First-principles data

With LAK, we obtain for SnCSi6 (P-42m, #111) ((001) biaxial strain, ε∥ = -1.5%, ε⊥ = 0) a calculated smallest direct gap of 0.415 eV.

With PBE0, we obtain for Al2CS (P3m1, #156) a calculated smallest direct gap of 3.962 eV.